Within SevenNet-l3i5 (machine-learned potential), Ta4GaGeC2 (P-6m2) is found to have an elastic modulus C44 of 91.15 GPa, a Poisson's ratio from the Hill-averaged bulk and shear moduli of 0.320, a longitudinal wave speed c_L in a polycrystal of 4.741 km s⁻¹, a polycrystalline shear wave velocity of 2.439 km s⁻¹ and a Debye temperature Θ_D from the average sound velocity of 334.0 K.
Within HSE06, V_Pt[0] (site 1 of 3) in orthorhombic Cu1 La4 Pt3 (Pmm2, orthorhombic) (32-atom simulation cell, with respect to the elemental phases) (remark: doubtful: it includes the strain energy of another functional's geometry) is found to have a ΔE_f of 2.41 eV.
orthorhombic Au3 Pd4 Y1 (Pmma, orthorhombic) was studied in r2SCAN, where its a-axis lattice constant equals 9.312 Å, its b-axis lattice constant equals 6.033 Å and its lattice constant c equals 4.871 Å.
The (100) surface of SrIr2Si2 (I4/mmm) (8.2 Å film) was studied in PET-OMat-S (machine-learned potential), where its surface energy σ equals 1.48 J m⁻².
Ba2PtPdGa6 (R-3m) was studied in optPBE-vdW (remark: doubtful: it includes the strain energy of another functional's geometry), where its formation energy equals -0.54 eV/atom.
tetragonal La2 Mg1 N2(101) (I4/mmm, tetragonal) (thickness t = 10.8 Å) was studied in HISS+SOC, where its computed energy band gap equals 0.00 eV.
Within r2SCAN, SrPd2P4 (I4/mmm) is found to have an a-axis lattice constant of 6.927 Å, a lattice constant c of 5.656 Å, a D_calc of 5.193 g/cm³, a mean NN distance of 2.386 Å and an avg. distance from P to its 4 NNs of 2.282 Å.
As_O (3-fold site) in monoclinic Ba3WO6 (tribarium tungstate) (C2/m, monoclinic) (substitution level 1/24) was studied in r2SCAN+D3(BJ)-ATM (remark: doubtful: it includes the strain energy of another functional's geometry), where its substitution energy E_sub equals 5.35 eV.